Computed values

AlNiW (space group Cmmm, orthorhombic), (010) facet, t_film = 14.7 Å by PBEsol -> electron work function 4.49 eV